{"formula": "lone Sn adatom at a step of Au(100) whose edge runs along a close-packed row", "xc": "transition-state theory on RPBE with r2SCAN+rVV10's prefactor", "remark": "the same calculation in r2SCAN+rVV10 missed its lab check on barriers", "single-path hop rate of a step-attached adatom along the step foot at 25 °C [s⁻¹]": 5.5e+06, "single-path hop rate of a step-attached adatom along the step foot at 100 °C [s⁻¹]": 7.5e+07, "single-path hop rate of a step-attached adatom along the step foot at 250 °C [s⁻¹]": 1.5e+09, "single-path hop rate of a step-attached adatom along the step foot at 400 °C [s⁻¹]": 7.8e+09}
{"formula": "isolated In atom adsorbed at the B-type ledge of Pd(111) (triangular microfacet geometry)", "xc": "transition-state theory on r2SCAN+rVV10 with PBEsol's prefactor", "remark": "this method missed its lab check on barriers; the slab's magnetism may be an artefact", "single-path hop rate of a step-attached adatom along the step foot at 25 °C [s⁻¹]": 920000, "single-path hop rate of a step-attached adatom along the step foot at 100 °C [s⁻¹]": 1.7e+07, "single-path hop rate of a step-attached adatom along the step foot at 250 °C [s⁻¹]": 4.7e+08, "single-path hop rate of a step-attached adatom along the step foot at 400 °C [s⁻¹]": 2.9e+09}
{"formula": "lone In adatom at a step of Ag(100) whose edge runs along a close-packed row", "xc": "transition-state theory on RPBE with r2SCAN+rVV10's prefactor", "remark": "the same calculation in r2SCAN+rVV10 missed its lab check on barriers", "single-path hop rate of a step-attached adatom along the step foot at 25 °C [s⁻¹]": 4.3e+09, "single-path hop rate of a step-attached adatom along the step foot at 100 °C [s⁻¹]": 1.5e+10, "single-path hop rate of a step-attached adatom along the step foot at 250 °C [s⁻¹]": 6.1e+10}
{"formula": "a single Fe adatom at a B step (with a triangular microfacet) of Pt(111)", "xc": "transition-state theory on RPBE with PBEsol's prefactor", "remark": "the same calculation in r2SCAN+rVV10 missed its lab check on barriers", "single-path hop rate of a step-attached adatom along the step foot at 25 °C [s⁻¹]": 1.2e+07, "single-path hop rate of a step-attached adatom along the step foot at 100 °C [s⁻¹]": 1.4e+08, "single-path hop rate of a step-attached adatom along the step foot at 250 °C [s⁻¹]": 2.2e+09, "single-path hop rate of a step-attached adatom along the step foot at 400 °C [s⁻¹]": 1e+10}